## K3Ag3P2 in R-3m
PBEsol+D3(BJ) results
formation energy: -0.3 eV/atom

## ordered Cd<sub>0.25</sub>Mg<sub>0.75</sub>S in Pmm2
PBEsol+D3(BJ) results
lowest optical phonon at the zone centre (negative if imaginary): 56.38 cm⁻¹
mean electronic relative permittivity: 4.580
long-wavelength refractive index (mean over directions): 2.140

## LaMgNi<sub>2</sub>Ga<sub>2</sub> in P-3m1, at 6 GPa
DFT (PBEsol) results
density of states within about 0.2 eV of the Fermi level: 0.587 states/eV per atom

## Al<sub>2</sub>B<sub>3</sub>N<sub>4</sub>Sb in Imm2
TPSS results
calculated band gap: 0.0 eV